DFT results

[r2SCAN+SOC] Al2ZnNiEu in Fmm2, #42: magnetic moment per atom = 1.4 μB per atom
[PBEsol] Cu2PtHf3 in P4/mmm, #123: elastic modulus C33 = 186.8 GPa, elastic modulus C44 = 54.48 GPa, Drude plasma energy ħω_p averaged over directions = 3.721 eV, free-carrier plasma energy in the ab plane = 3.941 eV, Drude ħω_p (c-axis component) = 3.236 eV, directionally averaged resistivity–mean free path product = 12.03 10⁻¹⁶ Ω m²
[PET-OMAD-S (machine-learned potential)] AlGa2P2Sb in Cm, #8: polycrystalline shear modulus in the Voigt-Reuss-Hill approximation = 38.61 GPa, isotropic Young's modulus in the Voigt–Reuss–Hill (VRH) scheme = 97.45 GPa, Hill-averaged Poisson ratio = 0.262, H_V (empirical estimate) = 5.830 GPa, polycrystalline P-wave velocity = 5.289 km s⁻¹, polycrystalline transverse sound velocity = 3.003 km s⁻¹
[PET-OMAD-S (machine-learned potential)] RuYK2O6 in Fm-3m, #225: bulk modulus B_0 = 120 GPa
[r²SCAN] Ir2Zr2La in I4/mmm, #139, at 3 GPa: lowest zone-center optical phonon frequency (negative if imaginary) = 78.59 1/cm
[LDA] InCdPSe in R3m, #160: enthalpy of formation = -0.4 eV/atom
[PBEsol] SrMoF6 in P312, +1.6% biaxial strain in the (11-20) plane: largest atomic spin magnetic moment = 1.232 Bohr magnetons, E_strain = 0.815 meV atom⁻¹, average in-plane stress (σ_xx + σ_yy)/2 (tensile > 0) = 0.537 GPa
[PBEsol] Cd2BeO3 in Imm2, #44, (001) in-plane biaxial strain of -0.8%: E_strain = 0.546 meV atom⁻¹, average in-plane stress (σ_xx + σ_yy)/2 (tensile > 0) = -0.903 GPa
[MS-PBEl] ScIn2AlN4 in Pmm2: average electron effective mass = 0.15 m_e
[PET-OMat-S (machine-learned potential)] NiFeHf4 in P4/mmm, #123: enthalpy of formation = -0.2 eV/atom
[Stillinger-Weber (force field)] Hg3S2Te in R3m, #160: polycrystalline shear modulus in the Voigt-Reuss-Hill approximation = 17.57 GPa, isotropic Young's modulus in the Voigt–Reuss–Hill (VRH) scheme = 47.70 GPa, elastic modulus C11 = 76.12 GPa, elastic modulus C12 = 44.33 GPa, elastic modulus C13 = 43.01 GPa, elastic modulus C33 = 90.27 GPa
[HSE06] GeMoO4 in I41md, #109: largest atomic spin magnetic moment = 1.264 Bohr magnetons